We ran PBE+rVV10L on ilmenite-type ZnSnO3 (space group R-3) and found that its volume is 11.8 Å³ per atom.

When wurtzite SiC (+2.25% [0001]/[1$\bar{1}$00] shear strain) is calculated with GFN1-xTB (tight binding), the energy relative to the unstrained cell is 1.919 meV/atom and the shear stress is 2.415 GPa.